r2SCAN+rVV10 predicts that a surface Ru atom (bonded to 2 H and 9 Ru, and to O of the adsorbate; level with the adsorbate-free surface's top heavy atom; one of 3 alike) beside reacted MeCHO (turned into C2H5O (with H from the slab, on Ru)) on Ru(0001) surface with a monolayer of hydrogen adsorbed at fcc hollow sites (surface concentration Γ = 0.99 nm⁻²) (remark: other products may be lower) has a d_Ru-H of 1.88 Å, a smallest bonded Ru–Ru distance of 2.63 Å, a length of the longest ruthenium–ruthenium bond of 2.75 Å and a d(Ru–O_ads) of 2.14 Å.

r2SCAN+rVV10 gives a surface Ru atom (bonded to H, 6 Al and 4 Ru; 0.1 Å above the adsorbate-free surface's top heavy atom) beside intact adsorbed SiH3(NEt2) on pristine RuAl (110) facet (surface concentration Γ = 1.00 nm⁻²) (remark: at best metastable, as a reacted form is lower) a d_Ru-H of 1.95 Å, a length of the shortest ruthenium–aluminum bond of 2.57 Å, a distance from Ru to its farthest bonded Al neighbor of 2.61 Å, a smallest bonded Ru–Ru distance of 2.99 Å and a length of the longest ruthenium–ruthenium bond of 3.02 Å.